DFT results

polar orthorhombic (Pca21) ZrO2 with Si on 6.25% of the cation sites ((001)-oriented film at -1% epitaxial strain, biaxial, one Zr30Si2O64 special quasirandom structure, uniform switching through the t-phase) was studied in r²SCAN+rVV10, where its mean anion displacement relative to the cations equals 0.493 angstrom and its path-averaged Z* per anion equals -1.99 e. Within r²SCAN+rVV10, orthorhombic Pca2_1 Hf0.5Zr0.5O2 with Al and Ge on 6.25% and 3.12% of the cation sites and compensating V_O on 1.56% of the O sites (σ = 0, Zr15Hf14Al2GeO63 SQS (one configuration), homogeneous P reversal through Pbcm, O anions traversing the metal planes) is found to have a mean anion displacement relative to the cations of 0.825 angstrom and a path-averaged Z* per anion of -2.02 e. Within r²SCAN+rVV10, ferroelectric Pca21-phase HfO2 with uncompensated V_O (6.25% of O sites) (zero stress, Hf32O60 supercell, homogeneous switching with the polar and spacer layers exchanging roles) is found to have a mean anion displacement relative to the cations of 0.577 angstrom and a path-averaged Z* per anion of -2.06 e.